Simulation summary

[PBE+D3(BJ)] GaInSeTe [P-6m2, No. 187], substitutional tin on the gallium site, under -0.5% of biaxial strain in the (0001) plane (on the ordered crystal's own axes), 1 in 8 (remark: doubtful: the moment doesn't fit the electron count, so bands are partly filled on this k-mesh): net spin magnetic moment per cell = 0.666 μB, largest local spin magnetic moment μ_spin = 0.085 μB
[HSE03] Sr4SiIBr3 [P-43m, No. 215], neutral vacancy on the bromine sublattice, 36-atom cell (remark: doubtful): net spin magnetic moment per cell = 1 μB
[HSE06@PBE] Cs2PbCdCl6 (cesium lead cadmium chloride) [P4/mmm, No. 123], substitutional selenium on the chlorine site (next to 1 Cd and 1 Pb), 1 in 24: net spin magnetic moment per cell = 1 μB, largest local spin magnetic moment μ_spin = 0.359 μB
[DFT-r2SCAN] ordered Mg0.75Zn0.25S [P-6m2, No. 187], substitutional indium on the zinc site, 1 in 4 (remark: doubtful: the moment doesn't fit the electron count, so bands are partly filled on this k-mesh): net spin magnetic moment per cell = 0.555 μB, largest local spin magnetic moment μ_spin = 0.172 μB
[DFT-PBEsol] ordered KBr0.5Cl0.5 [P4/mmm, No. 123], neutral vacancy on the bromine sublattice, 32-atom cell: net spin magnetic moment per cell = 1 μB, largest local spin magnetic moment μ_spin = 0.008 μB
[DFT-PBE] ordered Cs0.25K0.75Br [Im-3m, No. 229], substitutional selenium on the bromine site, 6.25% Se: net spin magnetic moment per cell = 1 μB, largest local spin magnetic moment μ_spin = 0.344 μB
[DFT-PBE] ordered Ge1.5Si1.5N4 [Cc, No. 9], neutral vacancy on the nitrogen sublattice (site 2 of 8), 28-atom cell: net spin magnetic moment per cell = 1 μB, largest local spin magnetic moment μ_spin = 0.081 μB
[DFT-PBE] Se [P3_121, No. 152], substitutional chlorine impurity, under -0.8% of biaxial strain in the (0001) plane, 1 in 27 (remark: doubtful): net spin magnetic moment per cell = 0.228 μB, largest local spin magnetic moment μ_spin = 0.038 μB
[revTPSS] AlN (aluminum nitride), substitutional lead on the aluminum site, under +1% of biaxial strain in the (0001) plane, 6.25% Pb: net spin magnetic moment per cell = 1 μB, largest local spin magnetic moment μ_spin = 0.170 μB
[DFT-PBEsol] LiNa2N3O6 [Cm, No. 8], neutral vacancy on the sodium sublattice, 24-atom cell: net spin magnetic moment per cell = 1 μB, largest local spin magnetic moment μ_spin = 0.205 μB
[PBEsol+U] MnSe [R-3m], Sb substituting for Mn, 1 in 14: net spin magnetic moment per cell = 4.099 μB, largest local spin magnetic moment μ_spin = 4.544 μB
[DFT-PBEsol] MoWSTe3 [P3m1, No. 156], substitutional vanadium on the molybdenum site, 1 in 4 (remark: doubtful: the moment doesn't fit the electron count, so bands are partly filled on this k-mesh): net spin magnetic moment per cell = 0.563 μB, largest local spin magnetic moment μ_spin = 0.126 μB